Simulation summary

DFT-HSE06 gives hexagonal B2Hf (under uniaxial strain of -1.5% in the [11-20] direction) a lowest optical phonon at the zone centre (negative if imaginary) of 452.8 cm⁻¹.

DFT-r2SCAN predicts that CoLaNiP2 (space group I-4m2) ((001)-plane biaxial strain: +1%) has a lowest optical phonon at the zone centre (negative if imaginary) of 115.0 cm⁻¹.

BEEF-vdW predicts that Sr2CaPbTe4 (space group P2/m) (+1.5% uniaxial strain along [001], other dimensions held) has a lowest optical phonon at the zone centre (negative if imaginary) of 36.70 cm⁻¹.

DFT-HSE06 predicts that Mn2CoGa (space group P4mm) (remark: doubtful: it relaxed to a cell whose proportions differ from the given one's by over 8%) has a lowest optical phonon at the zone centre (negative if imaginary) of 131.5 cm⁻¹.